| Crystal | Space group | Case | Method | Remark | Result |
|---|---|---|---|---|---|
| SH/H-terminated Ge(100)-(2×1), one SH and one H per dimer, with the SH groups all on one side of the row | - | etch step (*Ge)2(*GeH)Ge(SH) + H2O(g) → (*Ge)2(*GeH)Ge(OH) + H2S(g) (H2O replacing SH), at a site where one Ge atom starts bonded to S at 2.26, Ge at 2.45, Ge at 2.46, Ge at 2.50 Å, 1.28 nm² cell | rev-vdW-DF2//r²SCAN+rVV10 | r2SCAN+rVV10 missed its lab check on barriers | activation barrier (from the adsorbed state) 1.10 eV; transition-state energy (relative to the separated reactants) 0.71 eV; reverse barrier (from the adsorbed products) 0.49 eV |
| layer of atomic F on the Si-terminated tetragonal WSi2(112) surface | - | 9.7 F atoms/nm² | rev-vdW-DF2 | this method missed its lab check on pure metals; metastable, as a structure with another adatom moved lies lower | mean adsorption energy per F atom (F taken from gaseous HF minus ½ H2, negative if exothermic) -1.28 eV |
| reaction Ta(NH3)Cp(CO)4* → Ta(NH3)Cp(CO)3* + CO* on N-terminated ε-TaN(10-11) | - | - | r²SCAN+rVV10//rev-vdW-DF2 | the same calculation in rev-vdW-DF2 missed its lab check | activation barrier from the adsorbed reactant 0.16 eV |
| protolytic elimination of CH₃OH from Nb(CH₃O)₅ + HCl to form Nb(CH₃O)₄Cl in the gas phase | - | - | transition-state theory with Eckart tunneling on PW6B95-D3(BJ)//ωB97X-D3(BJ) | the same calculation in ωB97M-V missed its lab check on rates; overstated, as the saddle lies below the reactants | log10 of the rate constant in cm³ molecule⁻¹ s⁻¹ (100 °C, high-pressure limit) -11.1; log10 of the rate constant in cm³ molecule⁻¹ s⁻¹ (200 °C, high-pressure limit) -11.7; log10 of the rate constant in cm³ molecule⁻¹ s⁻¹ (300 °C, high-pressure limit) -12.1; log10 of the rate constant in cm³ molecule⁻¹ s⁻¹ (400 °C, high-pressure limit) -12.3 |
| In-Ga-Zn oxide (amorphous, 2:1:3 metal atomic ratio) | - | O atom (bonded to 1 In and 2 Ga at 1.88 to 2.17 Å), defect-free, quenched sample 6 | LAK on r²SCAN geometries | such values missed their lab check; a learned potential made the glass | quadrupole coupling C_Q of ¹⁷O 4.53 MHz |
| In-Ga-Zn oxide (amorphous, 2:3:1 metal atomic ratio) | - | O atom (bonded to 1 In and 2 Ga; 2.48 Å from the defect) at an O vacancy (charge +2; the missing O was bonded to 2 In, 1 Ga and 1 Zn; nearest metals In at 2.0 Å, Zn at 2.0 Å, In at 2.4 Å, Ga at 2.6 Å and Ga at 3.6 Å) | DFT (r2SCAN) | not checked against measurements; a learned potential made the glass; without the cell's charged background, about 0.2 eV higher per unit of positive charge; with the core hole its sign may differ | initial-state O 1s binding-energy shift (relative to its element's mean in the defect-free film) 0.05 eV; initial-state O 1s binding-energy shift (relative to the same atom without the defect) 0.27 eV |
| gaseous VOF | - | name: fluorooxovanadium | binary-encounter-Bethe (BEB) theory on G0W0 levels//ωB97X-D3(BJ) | not checked against measurements | peak total electron-impact ionization cross section 6.86 Å²; electron energy at the peak of the ionization cross section 100 eV |
| Si-Si bond breaking in SiH(OH)-Si by HF₂⁻/NH₄⁺ in water, edge site, ten-atom Si cage with H termination, (100)-face cluster model | - | 3 further explicit waters, etchant at 1 mol/L, its parts already together, associative path | r²SCAN-D4/SMD//B3LYP-D4 | this method missed its lab check | Gibbs energy of the product complex relative to the separated reactants (25 °C) -52.7 kJ/mol |
| protolytic elimination of HF from Ta(OH)F₄ + H₂O to form Ta(OH)₂F₃ in the gas phase | - | - | transition-state theory with Eckart tunneling on r²SCAN-D4//ωB97X-D3(BJ) | the same calculation in ωB97M-V missed its lab check on rates | log10 of the rate constant in cm³ molecule⁻¹ s⁻¹ (100 °C, high-pressure limit) -15.4; log10 of the rate constant in cm³ molecule⁻¹ s⁻¹ (200 °C, high-pressure limit) -14.9; log10 of the rate constant in cm³ molecule⁻¹ s⁻¹ (300 °C, high-pressure limit) -14.6; log10 of the rate constant in cm³ molecule⁻¹ s⁻¹ (400 °C, high-pressure limit) -14.4 |
| entrance-channel complex of the gas-phase Si(OCH₃)₃(CH₂CH₂CH₃) + SiCl(OSiH₃)₃ → SiCl(OCH₃)₂(CH₂CH₂CH₃) + Si(OCH₃)(OSiH₃)₃ reaction | - | singlet; second reactant: a molecular model of a chloride; surface modeled: silica | PBE0-D3(BJ)//ωB97X-D3(BJ) | not checked against measurements | enthalpy at 298 K relative to the separated reactants -35.5 kJ/mol |
| α-cristobalite SiO2(101) with 4.9 single silanols per nm² | - | C atom (in C12H31GaN3; bonded to 2 H, N and C; C-N 1.47 Å, C-C 1.52 Å; one of 4 alike) of reacted Ga(NEt2)3 (turned into C12H31GaN3 (with H from the slab, on O)), coverage 0.61 per nm² | r²SCAN ΔSCF on r²SCAN+rVV10 geometries | its lab check passed, but had no case like this; other products may be lower | core-level C 1s binding energy (from the vacuum level of the adsorbate-free surface, calibrated to one measured line) 291.06 eV |
| a shorted capacitor of polar (Pca21) ZrO2 (001) between Hf(0001) electrodes | - | 8 cation planes thick, hcp Hf strained to fit the film, abrupt single-domain model, polarization counted from cubic fluorite, planes counted from the interface that the polarization points away from | r²SCAN+rVV10 | not checked against measurements | density of states at the Fermi level in cation plane 1 0.13 per eV per cation; density of states at the Fermi level in cation plane 2 0.0098 per eV per cation; density of states at the Fermi level in cation plane 3 0.0016 per eV per cation; density of states at the Fermi level in cation plane 4 0.00044 per eV per cation; density of states at the Fermi level in cation plane 5 0.0012 per eV per cation; density of states at the Fermi level in cation plane 6 0.016 per eV per cation |
| gaseous SnMe3(NC4H8) | - | name: trimethyl(pyrrolidino)tin | binary-encounter-Bethe (BEB) theory on G0W0 levels//ωB97X-D3(BJ) | not checked against measurements | electron-impact ionization rate coefficient (Maxwellian electrons, kT = 2 eV) 9e-16 m³/s; electron-impact ionization rate coefficient (Maxwellian electrons, kT = 3 eV) 6.5e-15 m³/s; electron-impact ionization rate coefficient (Maxwellian electrons, kT = 5 eV) 4e-14 m³/s; electron-impact ionization rate coefficient (Maxwellian electrons, kT = 10 eV) 2e-13 m³/s |
| clean InAs(001)-(2×4)β2 | - | reaction Ga(C2H5)3(g) → Ga(C2H5)2* + C2H5* (dissociative adsorption) at the two atoms of one dimer (bare As and bare As), the dimer is a top one, 2.96 nm² cell | r²SCAN+rVV10 | - | length of the new Ga-As bond in the product 2.50 Å; length of the new C-As bond in the product 1.99 Å |
| cubic Y2O3 | Ia-3 | N on O's site next to interstitial H, charge 0, C1 symmetry, atom: the defect's N, with 1 H and 4 Y as neighbours | DFT (r2SCAN) | - | single-atom (Einstein) wavenumber (stiffest axis, with all other atoms held) 922 cm-1; single-atom (Einstein) wavenumber (middle axis, with all other atoms held) 532 cm-1; single-atom (Einstein) wavenumber (softest axis, with all other atoms held) 413 cm-1 |
| substitutional H at the Rh site 0.2 Å below the Al/Rh-terminated RhAl(110) surface | - | H sits at the side of the vacancy, whose formation is included | r²SCAN+rVV10 on rescaled rev-vdW-DF2 geometries | the same calculation in rev-vdW-DF2 missed its lab check on pure metals | substitution energy (H taken from gaseous ½ H2, Rh returned to solid Rh) 1.28 eV; segregation energy (from the like site 4.3 Å deep, negative if this site is favored) -1.61 eV |